First-principles data

HgPb4S5 [R-3m] by r2SCAN meta-GGA → calculated band gap 0.82 eV
Sr2LaTaO6 [C2/m, No. 12] by HSE06 hybrid DFT → calculated band gap 5.16 eV
MgTiF6 [Fm-3m] by SCAN → calculated band gap 5.25 eV
NiRu3 [C2/m, No. 12] by HSE12s → calculated band gap 0.00 eV
GaAs [P6_3/mmc, No. 194] by M06-SX → calculated band gap 0.00 eV [measured: GaAs (phase not stated): band gap = 1.4 eV (cesiated surface)]
PbCd5Te2S4 [P1, No. 1] by HSE06 hybrid DFT → calculated band gap 2.08 eV
Mg2RuGa3 [R-3m, No. 166] by HISS → calculated band gap 0.00 eV
SbP3 [R32, No. 155], cell parameters taken from AsP3 by HSE06 hybrid DFT → calculated band gap 0.00 eV
KAs4O6Br [P6/mmm, No. 191] by HSE06 hybrid DFT → calculated band gap 4.23 eV
Mg3ZnSi4O12 [C2] by r2SCAN meta-GGA → calculated band gap 4.83 eV
FrPtF6 [R-3m, No. 166], +2% (0001) biaxial strain by vdW-DF-cx → calculated band gap 0.00 eV
Hf2Ir2BiSb [P-4m2, No. 115] by DFT-LDA → calculated band gap 0.43 eV
GdAu2Si2 [I4/mmm] by HSE06 hybrid DFT → calculated band gap 0.00 eV
YZrCu2 [Fm-3m, No. 225] by TM → calculated band gap 0.00 eV
NaO2Cl [C2/c, No. 15], ε = +1% along [001], all other strain components zero by DD-RSH-CAM → calculated band gap 7.32 eV
CoNi7 [Fm-3m, No. 225] by HSE12 → calculated band gap 0.00 eV